DFT results

Compound; System; Functional; Remark; Segregation energy from its most stable site in bulk Ru (negative if bound) [eV]
interstitial O solute at the asymmetric 53° boundary with planes (12 -10 -2 3) and (-4 -6 10 13) in hcp Ru; 161 sites prescreened with a machine-learned potential, this one at rank 118 from the most stable, 0.77 solute atoms per square nanometre; RPBE; not checked against measurements; -0.35